Simulation summary

InScO₃ (space group R32) by LDA (remark: doubtful: it includes the strain energy of another functional's geometry) → E_f -2.90 eV/atom
In3Ir2Ag (space group P4/mmm) by r2SCAN → E_f -0.07 eV/atom